Calculated properties

## amorphous SiO2 surface with an OH density of 4.1 nm⁻², reaction O-H* + Mo(cht)(CO)3 → O-Mo(CO)3(cht·H)* (Mo(cht)(CO)3 = tricarbonyl(cycloheptatriene)molybdenum) at a full inhibitor layer of butylphosphonic acid (bound by BuPO3H2 + OH* → PC4H10O3* + H2O; 3.4 per nm²), in-plane cell area 1.45 nm²
HSE06-D3(BJ)//r2SCAN+rVV10 results
remark: not checked against measurements; one patch of a glass that a learned potential made; the slab has a lower form
energy of the adsorbed products relative to the separated reactants: 1.34 eV

## the reaction SiH2* → SiH* + H* on Si-terminated Mo3Si(110)
optB88-vdW//rev-vdW-DF2 results
remark: not checked against measurements
Δ_rE for separately adsorbed species: 0.29 eV

## step with initial state cyclo[C(CH(CH3)2)CHCHC(CH2)CHCH]* and final state cyclo[C(C(CH3)2)CHCHC(CH2)CHCH]* + H* on Ru (0001)
optB88-vdW//rev-vdW-DF2 results
remark: not checked against measurements
Δ_rE for separately adsorbed species: -0.10 eV

## amorphous TiO2 surface with an OH density of 4.1 nm⁻², reaction [C4H9S]* + Hf(NMe2)4 → NMe2* + [C4H9S]Hf(NMe2)3 (Hf(NMe2)4 = tetrakis(dimethylamido)hafnium) at a full inhibitor layer of butanethiol (bound by BuSH + OH* → C4H9S* + H2O; 2.7 per nm²), in-plane cell area 1.46 nm²
r2SCAN+rVV10 results
remark: not checked against measurements; one patch of a glass that a learned potential made
reaction energy from the separated reactants to the separated products: 0.12 eV

## SiHF2* → SiHF* + F* on Mo(321)
RPBE//rev-vdW-DF2 results
remark: not checked against measurements
Δ_rE for separately adsorbed species: -0.74 eV

## cleavage of chlorine from surface-bound Si2Cl6, with SiCl2SiCl3 and Cl both staying adsorbed, on C54-TiSi2(111) terminated by silicon
rev-vdW-DF2 results
remark: not checked against measurements
Δ_rE for separately adsorbed species: -0.95 eV

## amorphous Al2O3 surface with an OH density of 7.2 nm⁻², reaction O-H* + HfCl4 → O-HfCl3* + HCl at a full inhibitor layer of aniline (bound by aniline + OH* → C6H6N* + H2O; 4.5 per nm²), less one molecule per cell,, in-plane cell area 1.11 nm²
ωB97M-V//r2SCAN+rVV10 results
remark: not checked against measurements; one patch of a glass that a learned potential made; the slab has a lower form
reaction energy from the separated reactants to the separated products: -1.07 eV

## the reaction CH2CH* → C2H2* + H* on Ni/Si-terminated NiSi(010) (axes b < a < c)
r2SCAN+rVV10//rev-vdW-DF2 results
remark: not checked against measurements
Δ_rE for separately adsorbed species: -0.13 eV

## splitting of chemisorbed Nb(CH3)3Cl2 into adsorbed Nb(CH2)(CH3)2Cl2 and a hydrogen adatom on Si-terminated NbSi2(10-12)
optB88-vdW//rev-vdW-DF2 results
remark: this method puts whole depositions too far uphill; a bond is so stretched that an adsorbate may be little more than its pieces
Δ_rE for separately adsorbed species: -0.72 eV

## splitting of chemisorbed CH3NCH into adsorbed CH2NCH and a hydrogen adatom on Si-terminated CoSi2(111)
optB88-vdW//rev-vdW-DF2 results
remark: not checked against measurements
Δ_rE for separately adsorbed species: 0.73 eV

## reaction Ti(N(CH3)2)3(NH2)(Cp)* → Ti(N(CH3)2)2(NH2)(Cp)* + N(CH3)2* on N/Ti-terminated TiN(100)
r2SCAN+rVV10//rev-vdW-DF2 results
remark: this method puts whole depositions too far uphill
Δ_rE for separately adsorbed species: -1.32 eV

## the reaction WO3* → WO2* + O* on W(110)
rev-vdW-DF2 results
remark: this method puts whole depositions too far uphill
Δ_rE for separately adsorbed species: -1.05 eV

## Ti(CH3)2Cl2* → Ti(CH3)Cl2* + CH3* on Al-terminated Al3Ti(110)
RPBE//rev-vdW-DF2 results
remark: this method puts whole depositions too far uphill
Δ_rE for separately adsorbed species: 0.08 eV

## amorphous HfO2 surface with an OH density of 6.7 nm⁻², reaction O-H* + HfCp2Cl2 → O-Hf(C5H5)Cl2* + CpH (HfCp2Cl2 = dichlorobis(cyclopentadienyl)hafnium) at a full inhibitor layer of bis(dimethylamino)dimethylsilane (bound by SiMe2(NMe2)2 + H* → SiC4H12N* + C2H7N; 1.7 per nm²), in-plane cell area 1.19 nm²
ωB97M-V//r2SCAN+rVV10 results
remark: not checked against measurements; includes a rearrangement of the surface; one patch of a glass that a learned potential made
energy of the adsorbed products relative to the separated reactants: -0.75 eV
reaction energy from the separated reactants to the separated products: -0.17 eV

## clean Cu(111), reaction [C4H9S]* + Ru(dmbd)(CO)3 → [C4H9S]Ru(dmbd)(CO)2* + CO (Ru(dmbd)(CO)3 = tricarbonyl(2,3-dimethylbutadiene)ruthenium) at a full inhibitor layer of butanethiol (bound by BuSH → C4H9S* + ½ H2; 6.1 per nm²), less one molecule per cell,, in-plane cell area 1.48 nm²
r2SCAN+rVV10 results
remark: not checked against measurements; a spectator ligand has slipped on or left its metal
energy of the adsorbed products relative to the separated reactants: 2.38 eV
reaction energy from the separated reactants to the separated products: 2.26 eV

## reaction Ni(acac)* + H* → Ni* + Hacac* on Al/Ni-terminated NiAl(110), Hacac: acetylacetone (enol), acac: acetylacetonate
r2SCAN+rVV10//rev-vdW-DF2 results
remark: this method puts whole depositions too far uphill
Δ_rE for separately adsorbed species: 1.41 eV